Relaxed structures from a DFT study of the reaction Si3H8* → SiH3SiHSiH3* + H* on Si-terminated tetragonal WSi2(112) precovered with 6.4 Br per nm²

They can include metastable forms and reference structures, such as a clean host or a free molecule. Learned potentials proposed many of the starting structures, and made any amorphous part.

A slab (Br8Si60W24), relaxed in rev-vdW-DF2 with the first 48 atoms held:
92
Lattice="12.8777 0 0 -3.2607 9.6582 0 0 0 27.5" pbc="T T F"
Si 3.079 3.092 6
Si 9.518 3.092 6
Si -0.154 6.311 6
Si 6.285 6.311 6
Si 3.051 9.531 6
Si 9.49 9.531 6
Si 5.51 2.3 6.67
Si 11.949 2.3 6.67
Si 2.276 5.519 6.67
Si 8.715 5.519 6.67
Si -0.957 8.739 6.67
Si 5.482 8.739 6.67
W 1.479 1.485 7.322
W 7.918 1.485 7.322
W 4.685 4.705 7.322
W 11.124 4.705 7.322
W 1.451 7.924 7.322
W 7.89 7.924 7.322
Si 3.887 0.671 7.973
Si 10.326 0.671 7.973
Si 0.654 3.89 7.973
Si 7.093 3.89 7.973
Si 3.86 7.109 7.973
Si 10.299 7.109 7.973
Si 3.085 3.098 8.643
Si 9.524 3.098 8.643
Si -0.148 6.317 8.643
Si 6.29 6.317 8.643
Si 3.057 9.537 8.643
Si 9.496 9.537 8.643
W 5.493 2.283 9.294
W 11.932 2.283 9.294
W 2.26 5.503 9.294
W 8.699 5.503 9.294
W -0.973 8.722 9.294
W 5.465 8.722 9.294
Si 1.462 1.468 9.946
Si 7.901 1.468 9.946
Si 4.668 4.688 9.946
Si 11.107 4.688 9.946
Si 1.435 7.907 9.946
Si 7.874 7.907 9.946
Si 3.893 0.676 10.616
Si 10.332 0.676 10.616
Si 0.66 3.896 10.616
Si 7.099 3.896 10.616
Si 3.866 7.115 10.616
Si 10.304 7.115 10.616
W 3.092 3.084 11.323
W 9.514 3.087 11.284
W -0.136 6.309 11.286
W 6.283 6.295 11.301
W 3.035 9.546 11.255
W 9.491 9.531 11.273
Si 5.445 2.311 11.907
Si 11.964 2.291 11.861
Si 8.699 5.502 11.879
Si -0.95 8.734 11.877
Si 5.438 8.759 11.885
Si 2.259 5.514 11.999
Si 8.041 1.433 12.605
Si 4.757 4.677 12.625
Si 1.463 1.452 12.722
Si 1.482 7.948 12.67
Si 7.884 7.897 12.711
Si 11.086 4.671 12.784
W 10.278 7.115 13.111
W 10.386 0.696 13.185
W 0.614 3.844 13.161
W 7.156 3.94 13.237
W 3.916 7.168 13.161
W 3.893 0.621 13.278
Si -0.289 6.487 13.8
Si 9.567 3.047 13.884
Si 2.914 3.315 13.916
Si 6.316 6.268 13.903
Si 9.482 9.451 13.863
Si 6.218 1.538 14.033
Si 5.808 8.601 14.344
Si 12.102 2.177 14.49
Si 9.022 5.429 14.494
Si -1.089 8.763 14.518
Si 2.728 8.924 14.561
Si 3.583 5.437 14.799
Br 0.531 5.218 15.58
Br 3.38 1.823 15.696
Br 6.704 3.042 15.81
Br 12.033 2.086 16.757
Br 9.011 5.492 16.76
Br -1.256 8.506 16.77
Br 2.542 8.818 16.825
Br 4.103 5.276 16.986
